C15 TiCo2 [Fd-3m], sodium at the titanium position, 1 in 8; r2SCAN+SOC; density of electronic states g(E) within roughly 0.4 eV on either side of the Fermi level 1.288 states/eV per atom
MoPt6Pd [P4/mmm]; HSE06 hybrid DFT; density of electronic states g(E) within roughly 0.4 eV on either side of the Fermi level 0.735 states/eV per atom